crystal & system & method & remark & binding energy (positive if bound) relative to interstitial H 5.8 Å into the amorphous InGaZnO4 (Fermi level at the VBM of amorphous InGaZnO4) [eV] & binding energy (positive if bound) relative to interstitial H 5.8 Å into the amorphous InGaZnO4 (Fermi level at the CBM of amorphous InGaZnO4) [eV] \\
\hline
defect complex of W_Ga and H near the interface of amorphous HfO2 on amorphous InGaZnO4 & a-InGaZnO4 side of interface 1, d = 2.8 Å & r²SCAN & one site in one model; includes a wider rearrangement of the stack; an unsure charge correction; not checked against measurements & 0.41 & 0.41 \\